DFT results

cyclic adsorbate cyclo[C(CH)CH(O)CHCCCH] on a Ru(10-11) slab; RPBE//rev-vdW-DF2 (remark: the same calculation in rev-vdW-DF2 missed its lab check); formation energy (against CH4(g), H2O(g) and H2(g)): 9.70 eV
amorphous SiO2 with 4.1×10¹⁴ OH/cm², reaction Ru(chd)(CO)3 → Ru(chd)(CO)2* + CO (Ru(chd)(CO)3 = tricarbonyl(1,3-cyclohexadiene)ruthenium) at a full inhibitor layer of bis(dimethylamino)dimethylsilane (bound by SiMe2(NMe2)2 + H* → SiC4H12N* + C2H7N; 2.1 per nm²), 1.45 nm² cell, gas at 10 Pa; transition-state theory on HSE06-D3(BJ)//r2SCAN+rVV10 (remark: not checked against measurements; one patch of a glass that a learned potential made; the slab has a lower form; with estimated vibrations); log10 of the rate constant of the reaction from the adsorbed state in s⁻¹ (250 °C): -8.9
amorphous phase of In-Ga-Zn-O with 2:2:1 cation stoichiometry, Ga atom (bonded to 4 O; to 5 O without the defect; 3.70 Å from the defect) at interstitial H (charge -1; as H on metal; nearest metals Ga at 1.8 Å, Zn at 1.9 Å, In at 2.0 Å, Ga at 3.3 Å and Zn at 3.7 Å); HSE06 on r2SCAN geometries (remark: such values missed their lab check; a learned potential made the glass; usually not the lowest form at this charge); quadrupole coupling C_Q of ⁷¹Ga: -10.1 MHz
bilayer of a-HfO2 on top of a-InGa3Zn2O8, O vacancy with added N (charge 0; spin moment 1 μB; 6.4 Å into the amorphous InGa3Zn2O8 from the interface; nearest its centre are N at 0.0 Å, Ga at 1.9 Å and Ga at 1.9 Å) in a stack; PBEsol on HSE06 geometries (remark: atoms' shifts narrowly missed their lab check; one small model of the interface); initial-state O 1s binding-energy shift caused by the defect (mean over 2 atoms 3.2 Å from the defect's centre): -0.07 eV; initial-state Ga 2p binding-energy shift caused by the defect (one atom 3.2 Å from the defect's centre): 0.04 eV; initial-state O 1s binding-energy shift caused by the defect (one atom 3.3 Å from the defect's centre, the lower in value of 2 sorts there): -0.19 eV; initial-state O 1s binding-energy shift caused by the defect (one atom 3.3 Å from the defect's centre, the higher in value of 2 sorts there): -0.04 eV; initial-state Zn 2p binding-energy shift caused by the defect (mean over 2 atoms 3.4 Å from the defect's centre): -0.01 eV